[DFT-r2SCAN] V6Cr3Mn (P21/m): modulus of rigidity (G) = 72 GPa, modulus of elasticity in tension = 184 GPa
[DFT-r2SCAN] LaZrSbO6 (P312), no spin: theoretical density = 5.69 g/cm^3, cohesive energy per atom = 6.15 eV atom⁻¹
[DFT-r2SCAN] W7Mo (R-3m), interstitial S: interstitial sulfur binding energy = -5.28 eV, relaxation volume of one S interstitial = 18.5 Å3, change in the cell's net magnetic moment due to a single sulfur interstitial = 0.00 μB
[DFT-r2SCAN] rhombohedral Th₂CN (R-3m): K0 = 170 GPa
[DFT-r2SCAN] rhombohedral Er₃Ni₇Be₂ (R-3m): ΔEf = -0.48 eV atom⁻¹
[DFT-r2SCAN] UPt3 (Pm-3m), neutral U vacancy: net moment change per monovacancy (ΔM_vac) = -5.21 μB
[revTPSS] hexagonal Th₆MnTl₂ (P-62m): ΔEf = -0.10 eV atom⁻¹
[r2SCAN+rVV10] orthorhombic La₃PtSn (Pnma) (remark: the magnetic order is undecided): maximum local magnetic moment = 0.11 μB, saturation magnetization = 0.06 T, abs((N_↑ − N_↓)/(N_↑ + N_↓)) at EF = 13 %
[DFT-HSE06] Ca4ZnSe5 (R3m): computed minimum direct energy gap = 2.51 eV, computed SOC-corrected band gap = 2.38 eV
[DFT-r2SCAN] monoclinic Rb₄TlBi(IO₃)₁₀ (C2): magnetization M = 0.00 μ_B/atom
[DFT-HSE06] orthorhombic AlSb₃O₆ (Cmc2₁): computed band gap Eg = 4.15 eV
[DFT-r2SCAN] NaTl-type LiCd (Fd-3m): K0 = 39 GPa
[r2SCAN+DMFT at 600 K with a fixed double counting, paramagnetic] VAu4 (I4/m), double counting: fixed, kelvin: 600: paramagnetic DMFT band gap = 0.0 eV, largest persistent on-site moment along one axis in the paramagnetic DMFT solution = 2.56 μB, maximum root-mean-square z component of the instantaneous local moment in DMFT = 2.94 μB
[DFT-r2SCAN] BaMgO2 (P3121): STH level depth = 1.45 eV, self-trapping energy for holes = 0.54 eV
[DFT-r2SCAN] tetragonal NdCo₂B₂(001) surface (I4/mmm), nonmagnetic calculation: surface energy per unit area = 1.82 J/m²
[DFT-r2SCAN] spinel CuInSnS₄(011) surface (Imma) (remark: may be polar): surface energy per unit area = 0.57 J/m²